Simulation summary

When a neutral vacant selenium site (site 1 of 2) in Pb2SeTe (C2/m) (36-atom cell) is calculated with r²SCAN, the average outward movement of the atoms coordinating the defect site is -0.018 Å and the maximum host-atom displacement is 0.306 Å. We ran GGA-PBEsol on CuHf6Zn5 (Immm) and found that its Debye temperature from elastic constants is 256.8 K. We ran BEEF-vdW on C2Ta2Ti (C2/c) and found that its density of states N(E) averaged over approximately EF ± 0.4 eV is 0.504 states/eV per atom. We ran GGA-PBEsol on the (100) facet of CaFe2PSi (I4mm) (3.9 Å film) and found that its E_surf is 2.0 J m-2. We ran HSE on the (001) surface of CuWO4 (P21/c) (5.3 Å film) (remark: not the ground state) and found that its largest single-site spin moment (m_max) is 0.765 μ_B. When B2GeLa3Rh9 (P-3m1) is calculated with GGA-PBEsol, the density of states N(E) averaged over approximately EF ± 0.4 eV is 0.552 states/eV per atom. We ran TM on the (100) facet of Pd2SnTi (I4/mmm) (6.4 Å film) and found that its density of states N(E) averaged over approximately EF ± 0.2 eV is 1.102 states/eV per atom. We ran MACE-MPA-0 (machine-learned potential) on In2Pd (Fddd) and found that its compression modulus is 73 GPa.